Calculated properties

HSEsol gives Ga1 Hg3 Sr1 in I4mm (+0.75% uniaxial strain along [100]) a calculated electronic band gap of 0.0 eV.
PET-OMAD-S (machine-learned potential) predicts that LaRuZn in P-6m2 has a formation energy from the elements of -0.1 eV atom⁻¹.
M11 gives Hg1 Mg2 Pb1 Te4 in P3m1 a calculated minimum direct band gap of 5.466 eV.
DFT (PBEsol) predicts that γ-TiAl in P4/mmm (+3.6% shear strain between [001] and [110]) has an average DOS within approximately ±0.2 eV of the Fermi level of 0.926 states/eV per atom, an average Fermi velocity of 3.615 10⁵ m/s, an E_strain of 7.715 meV/atom and a shearing stress of 4.345 GPa.
HSEsol+SOC predicts that Ag1 Cu1 O2 in Pmna (remark: doubtful: the run may have ended in a false, metastable or unconverged electronic or spin state) has a calculated electronic band gap of 0.0 eV.
hybrid DFT (HSE06) predicts that Al4 Ba1 Ge2 Si1 in P4/mmm (remark: doubtful: it includes the strain energy of another functional's geometry) has a formation energy from the elements of -0.2 eV atom⁻¹.
PET-MAD-S 1.6 (machine-learned potential) gives Al1 O6 Sr2 V1 in Fm-3m an atomic volume of 11 Å^3/atom.
MS1 predicts that MgZnS2 in P3m1 (+3% uniaxial strain along [1-100]) has a calculated minimum direct band gap of 2.865 eV.